With r²SCAN, we obtain for a Ga atom (bonded to 4 O; 3.48 Å from the defect) at an O vacancy holding one H (charge +1; as H on metal; the missing O was bonded to 1 In and 3 Ga; nearest metals Ga at 2.0 Å, Ga at 2.3 Å, Ga at 2.4 Å, In at 2.5 Å and Ga at 3.7 Å) in amorphous-phase InGaZnO4 (remark: such values missed their lab check; a learned potential made the glass) a quadrupole coupling C_Q of ⁷¹Ga of 17.5 MHz and a field-gradient asymmetry η of 0.76.

Calculations on a Ga atom (bonded to 4 O at 1.83 to 1.85 Å) in amorphous-phase Ga2O3 (sample 4, generated by quenching, no defect introduced) with r2SCAN with semicore states (remark: such values missed their lab check; a learned potential made the glass) yield a quadrupole coupling C_Q of ⁷¹Ga of 9.3 MHz.